First-principles data

Q: What does PBE give for neutral Hfᵢ in Hf₃Ge₂ (space group #127) (40-atom supercell)?
A: The density of electronic states g(E) within roughly 0.4 eV on either side of the Fermi level is 0.520 states/eV per atom.

Task: estimate the PBEsol result for neutral V_Hf in ordered Hf₀.₂₅Ti₀.₇₅N (space group #166) (32-atom supercell) (remark: doubtful: the average over energy may be far from the value at the Fermi level itself, and can even change the other way).
Answer: density of electronic states g(E) within roughly 0.4 eV on either side of the Fermi level 0.351 states/eV per atom

Q: What does PBE give for Ge substituting for Sn (next to 2 Co and 4 Fe) in FeCo2Sn3 (space group Pmma) (8.33% Ge)?
A: The density of electronic states g(E) within roughly 0.4 eV on either side of the Fermi level is 0.868 states/eV per atom, the spin polarization around the Fermi energy is -25.58 %, the total spin moment m_s of the cell is 5.636 μB and the maximum local spin moment is 1.667 μB.

Task: estimate the PBE result for Fe_Co in CoSe (space group #164) (site fraction 1/18) (remark: doubtful).
Answer: density of electronic states g(E) within roughly 0.4 eV on either side of the Fermi level 0.915 states/eV per atom

Q: What does r²SCAN give for Hf₂Ta₃Nb₃C₈ (space group #8)?
A: The density of electronic states g(E) within roughly 0.4 eV on either side of the Fermi level is 0.301 states/eV per atom.

Task: estimate the PBE result for Hf₃Zr₂C₂N₃ (space group #8).
Answer: density of electronic states g(E) within roughly 0.4 eV on either side of the Fermi level 0.236 states/eV per atom

Q: What does r²SCAN give for neutral V_Ti in C49 TiSi₂ (30-atom supercell)?
A: The density of electronic states g(E) within roughly 0.4 eV on either side of the Fermi level is 0.265 states/eV per atom.

Task: estimate the optB88-vdW result for neutral V_W in TaWMoP₃ (space group #156) (24-atom supercell).
Answer: density of electronic states g(E) within roughly 0.4 eV on either side of the Fermi level 0.399 states/eV per atom